Calculated properties

[RPBE] diffusion of the pair of substitutional W and a vacancy on Si sites along the (211) twin boundary in C11b MoSi2 (remark: not checked against measurements; may be too low, as the bulk's cell is small): point-defect segregation energy from bulk MoSi2 (negative if exothermic) = -2.36 eV